Simulation summary

The B(N) defect in sinoite (Si₂ON₂) was studied in r²SCAN, where its number of unpaired electrons in the +4 charge state equals 0.0, its number of unpaired electrons in the +3 charge state equals 1, its number of unpaired electrons in the +2 charge state equals 0.0, its number of unpaired electrons in the +1 charge state equals 1, its number of unpaired electrons in the 0 charge state equals 0.0 and its number of unpaired electrons in the -1 charge state equals 1.